Computed values

* Al adatom on free-standing monolayer 2H-MoTe$_2$: dielectric-dependent range-separated hybrid r2SCAN favored charge state with the Fermi energy at the gap centre 1 e, stable charge state, max. 1 e, minimum stable charge state -1 e
* amorphous HfO$_2$ with 6.7 OH/nm², reaction OH* + MeSO3H → O3SMe* + H2O (MeSO3H = methanesulfonic acid), A = 1.19 nm² per cell: HSE06-D3(BJ)//r2SCAN+rVV10 (remark: not checked against measurements; one patch of a glass that a learned potential made) ΔE$_r$ for forming the adsorbed products from the non-interacting reactants -2.19 eV, reaction energy from the separated reactants to the separated products, with the surface annealed -0.88 eV